Calculated properties

## ZnHg4Se5 (I-4, tetragonal)
HISS+SOC results
calculated bandgap energy: 0.50 eV

## BaLaS2F (P4/nmm, tetragonal)
DFT-PBEsol results
calculated bandgap energy: 0.35 eV

## HfZr3Se6Te2 (P3m1, trigonal), -1.5% equibiaxial strain in (0001)
r2SCAN+D3(BJ) results
calculated bandgap energy: 0.00 eV

## ZrTiSnSe6 (P3m1, trigonal), ε = +1.5% along [0001], all other strain components zero
HSE06+D3 results
calculated bandgap energy: 0.71 eV